Calculated properties

With RPBE, we obtain for B2 CaCd a density of electronic states g(E) within roughly 0.2 eV on either side of the Fermi level of 0.693 states/eV per atom and an avg. Fermi velocity vF of 6.910 10⁵ m/s.